{"formula": "interstitial carbon at the asymmetric Σ27 grain boundary (1 -4 1)/(-11 -4 5) in body-centred cubic molybdenum (35.4° misorientation)", "case": "site ranked 7 of 67 from the most stable by a learned potential, 0.79 solute atoms per nm²", "xc": "RPBE", "remark": "not checked against measurements", "energy of segregation from the most favorable bulk Mo site (negative for exothermic segregation) [eV]": -1.91}